Re3B (Cmcm); r2SCAN (remark: elastically unstable); stiffness coefficient c11 619 GPa; stiffness coefficient c12 280 GPa; stiffness coefficient c13 278 GPa; stiffness coefficient c22 620 GPa; stiffness coefficient c23 292 GPa; stiffness coefficient c33 595 GPa